Simulation summary

Al4CuNbTi2 (space group Pmmm) / r2SCAN meta-GGA / V/N 15.4 A^3/atom
GaInLi2Se4 (space group I-4), 3 GPa / r2SCAN meta-GGA / lowest zone-center optical phonon frequency (negative if imaginary) 64.26 1/cm / mean high-frequency relative permittivity 5.446 / n_avg (long-wavelength limit, mean over directions) 2.334 / optical anisotropy Δn (ne − no) 0.066
Sn3GeS8 (space group P1) / DFT (PBEsol) / bulk modulus K 15 GPa
yttrium fluorosulfide (space group Pnma) / HSE06 hybrid DFT / computed lowest direct bandgap 3.993 eV
NbVC2 (space group P-6m2), with the lattice vectors of TaNbC2 / HSE06 hybrid DFT (remark: without LO-TO splitting) / top zone-centre optical mode 665 1/cm
Zn4MgTe4Se (space group I-4) / HLE16 / computed band-gap energy 2.31 eV
Mg2Be2Se3Te (space group R3m) / N12 / lowest zone-center optical phonon frequency (negative if imaginary) 17.99 1/cm
ZnMgO2 (space group R-3m), under uniaxial strain of +0.8% in the [0001] direction / rigid-ion Morse (force field) / elastic strain energy 0.526 meV/atom / σ (uniaxial, tension positive) 2.274 GPa
Cu4Sc3Si2 (space group P-62m) / HSE06 hybrid DFT / V/N 15.7 A^3/atom
Zn4Se3Te (space group Cm) / r2SCAN meta-GGA (remark: without LO-TO splitting) / top zone-centre optical mode 212 1/cm
Ga5P3Se3 (space group Pmm2) / r2SCAN meta-GGA / computed lowest direct bandgap 1.204 eV
TiMoPtCu (space group Pmmm) / r²SCAN+rVV10 / formation enthalpy -0.32 eV atom⁻¹
GaCuMg6 (space group I4/mmm) / HSE06 hybrid DFT / DOS near EF (about ±0.2 eV) 0.306 states/eV per atom
L21 GaRu2V / r2SCAN meta-GGA / V/N 13.3 A^3/atom
HfTaNi4Si4 (space group Cmmm), at 15 GPa / DFT (PBEsol) (remark: without LO-TO splitting) / top zone-centre optical mode 606 1/cm
SnPb3STe3 (space group R3m), under uniaxial strain of +1% in the [0001] direction / r2SCAN meta-GGA (remark: without LO-TO splitting) / top zone-centre optical mode 184 1/cm